Computed values

oxygen vacancy (V_O) in the vicinity of the Si₄O₅N₂/Si(001) interface, 0.8 Å into the amorphous Si4O5N2 from interface 1, total charge 0, reaction: among the atoms of Si-Si + HF, a step that breaks F-H and forms Si-F and Si-H by HISS (remark: one path at one site in one model; an end point may not be fully relaxed; may include a change elsewhere in the stack; not checked against measurements) => ΔE_IS vs. neutral site + HF(g) 0.42 eV
a regular Si-O bond near the interface of SiO2 on the polar faces of 4H-SiC, 1.7 Å into the amorphous SiO2 from interface 1, the Si face, (0001), of 4H-SiC against SiO2, total charge 0, reaction: among the atoms of Si-O + HF, a step that breaks F-H and forms Si-F and O-H by HSE (remark: one path at one site in one model; not checked against measurements) => ΔE_IS vs. neutral site + HF(g) 0.57 eV, energy of the reaction-path end point relative to the neutral site and HF at infinite separation 1.48 eV
regular Al-O bond near the interface of Al₂O₃ on 4H-SiC(0001), 1.3 Å into the amorphous Al2O3 from interface 1, the Si face, (0001), of 4H-SiC against Al2O3, total charge 0, reaction: among the atoms of Al-O + HF, a step that breaks O-H and forms O-H by r²SCAN (remark: one path at one site in one model; not checked against measurements) => ΔE_IS vs. neutral site + HF(g) -0.92 eV, energy of the reaction-path end point relative to the neutral site and HF at infinite separation -0.53 eV